Computed values

Cs3F7Th (No. 8) by r²SCAN → mean Bader basin volume (Cs) 36.7 Å³, mean Bader basin volume (Th) 18.0 Å³, mean Bader basin volume (F) 17.7 Å³
3R-ZrCl2 (R3m) by r2SCAN+rVV10 → mean Bader basin volume (Zr) 15.5 Å³, mean Bader basin volume (Cl) 24.4 Å³
C$_{9}$H$_{14}$Cl$_{4}$ (P-1, #2) by r2SCAN+rVV10 → mean Bader basin volume (C) 7.6 Å³, mean Bader basin volume (H) 6.1 Å³, mean Bader basin volume (Cl) 28.7 Å³
InRhO$_{3}$ perovskite by r²SCAN → mean Bader basin volume (In) 11.6 Å³, mean Bader basin volume (Rh) 11.6 Å³, mean Bader basin volume (O) 10.7 Å³